First-principles data

Task: estimate the r2SCAN+rVV10 result for an isolated sheet of monoclinic TaWSe4 (C2/m, monoclinic) (3 layers).
Answer: density of electronic states g(E) within roughly 0.2 eV on either side of the Fermi level 0.492 states/eV per atom